{"compound": "B2 TaRu", "space_group": "Pm-3m", "method": "DFT (PBE)", "remark": "doubtful", "mean Fermi velocity [10⁵ m/s]": 3.019}
{"compound": "HfN", "space_group": "#194", "system": "starting from the NiAs-type structure", "method": "WC", "remark": "doubtful", "mean Fermi velocity [10⁵ m/s]": 5.521}